First-principles data

Task: estimate the PBEsol on HSE06 geometries result for F on the O site (F_O) in theta-alumina (charge 0, spin 1/2, on the O site with 3 Al at a mean 1.79 Å, about Cs symmetry, nucleus: Al with 6 O at 1.84 to 2.01 Å, 3.23 Å from the atom with the most spin, mean of 2 alike) (remark: this charge is never the stable one; the sign means little, as η is near 1).
Answer: aluminum-27 nuclear quadrupole coupling eQV_zz/h 2.95 MHz

Task: estimate the PBEsol on HSE06 geometries result for an O interstitial defect (O_i) in wurtzite aluminum nitride (charge -1, spin 1/2, about Cs symmetry, nucleus: Al with 5 N at 1.92 to 2.05 Å, 2.05 Å from the atom with the most spin) (remark: this charge is never the stable one).
Answer: aluminum-27 nuclear quadrupole coupling eQV_zz/h 1.53 MHz and Voronoi spin population of the atom 0.020 electrons